Simulation summary

Formula  Symmetry  System  Method  Remark  Result  experiment
Ti6AlSiC4  P-6m2  -  rev-vdW-DF2  doubtful: the average over energy may be far from the value at the Fermi level itself, and can even change the other way  average DOS within approximately ±0.4 eV of the Fermi level 0.325 states/eV per atom  -
hexagonal Mg2Ni  -  -  LDA  -  average DOS within approximately ±0.4 eV of the Fermi level 0.498 states/eV per atom  -
CoFe  R-3m  -  WC  -  average DOS within approximately ±0.4 eV of the Fermi level 1.214 states/eV per atom; spin polarisation of the electronic states near the Fermi level -32.81 %; highest spin magnetic moment among all atomic sites 2.403 μB  Fe0.5Co0.5 (alloy): ordered moment 2.9 μB (for Fe, neutron diffraction)
CrSi4NbN6  P-3m1  -  optB86b-vdW  -  average DOS within approximately ±0.4 eV of the Fermi level 0.337 states/eV per atom; spin polarisation of the electronic states near the Fermi level 34.06 %; highest spin magnetic moment among all atomic sites 2.959 μB  -
C36 TiCo2  P6_3/mmc  -  PBEsol  -  average DOS within approximately ±0.4 eV of the Fermi level 1.376 states/eV per atom; spin polarisation of the electronic states near the Fermi level -10.00 %; highest spin magnetic moment among all atomic sites 0.383 μB  -
AlBP2  C2/m  -  vdW-DF-C09  -  average DOS within approximately ±0.4 eV of the Fermi level 0.087 states/eV per atom  -
AsAl3B2N6  P3m1  -  rev-vdW-DF2  doubtful  average DOS within approximately ±0.4 eV of the Fermi level 0.241 states/eV per atom  -
V2PBr  Amm2  -  vdW-DF  -  average DOS within approximately ±0.4 eV of the Fermi level 0.539 states/eV per atom; highest spin magnetic moment among all atomic sites 1.996 μB  -
Ge5Si6C5  Cm  -  LDA  -  average DOS within approximately ±0.4 eV of the Fermi level 0.128 states/eV per atom  -
ZrTaSi2  Pm  -  PBEsol  -  average DOS within approximately ±0.4 eV of the Fermi level 0.443 states/eV per atom  -
ZrTiH2  Pm  +1.5% (001) biaxial strain, out-of-plane dimension fixed  PBE  -  average DOS within approximately ±0.4 eV of the Fermi level 0.661 states/eV per atom; energy relative to the unstrained structure 4.005 meV per atom; average in-plane stress (tensile positive) 3.836 GPa  -
TiVS2Se2  P3m1  -  LDA  -  average DOS within approximately ±0.4 eV of the Fermi level 0.581 states/eV per atom; spin polarisation of the electronic states near the Fermi level -5.87 %; highest spin magnetic moment among all atomic sites 0.624 μB  -
IrAl5  R-3c  +1.6% isotropic strain within the (0001) plane  revPBE  -  average DOS within approximately ±0.4 eV of the Fermi level 0.454 states/eV per atom; energy relative to the unstrained structure 5.025 meV per atom; average in-plane stress (tensile positive) 3.090 GPa  -
Rh2Ni3Al10  P4/mmm  +4.5% biaxial strain in the (001) plane, other dimensions held  revPBE  -  average DOS within approximately ±0.4 eV of the Fermi level 0.428 states/eV per atom  -
Si11C  Pm  -1% biaxial strain in the (001) plane  SCAN  -  average DOS within approximately ±0.4 eV of the Fermi level 0.046 states/eV per atom  -
SrLaCuO4  Cmmm  -0.8% isotropic strain within the (001) plane  r2SCAN  -  average DOS within approximately ±0.4 eV of the Fermi level 0.252 states/eV per atom; energy relative to the unstrained structure 1.373 meV per atom; average in-plane stress (tensile positive) -1.944 GPa  -